fluorine interstitial in a-InGaZnO$_{4}$, mean over 3 sites with 3 Zn around the defect's anion by HSE06 hybrid DFT (remark: a learned potential made the glass; not checked against measurements; a lower hop is often missed; one hop doesn't show how mobile it is) -> minimum single-hop activation energy for F migration, q = -1 0.76 eV